- PdSi2 (Fm-3m): vdW-DF-C09 (remark: without LO-TO splitting) ω_max(Γ) 277 cm^-1
- FePTe (P21/c), on the lattice of FeAsTe: DFT (PBEsol) (remark: without LO-TO splitting) ω_max(Γ) 387 cm^-1
- KGaO2 (potassium metagallate) (Pna21), lattice fixed to that of KAlO2: DFT (PBEsol) (remark: without LO-TO splitting) ω_max(Γ) 795 cm^-1
- InAl4SbAs4 (R3m), +1% biaxial strain in the (11-20) plane, other dimensions held: PET-OMAD-S (machine-learned potential) (remark: without LO-TO splitting) ω_max(Γ) 353 cm^-1
- Cu2ZnPbS2Se2 (Fmm2): r2SCAN meta-GGA (remark: without LO-TO splitting) ω_max(Γ) 292 cm^-1
- CsKPbF6 (P3m1), (0001) biaxial strain, ε = -2%: DFT (PBEsol) (remark: without LO-TO splitting) ω_max(Γ) 493 cm^-1
- Au3Cu2 (Immm): DFT (PBEsol) (remark: without LO-TO splitting) ω_max(Γ) 198 cm^-1
- ordered Ga0.25Al0.75N (C2/m), under 8 GPa: r2SCAN meta-GGA (remark: without LO-TO splitting) ω_max(Γ) 778 cm^-1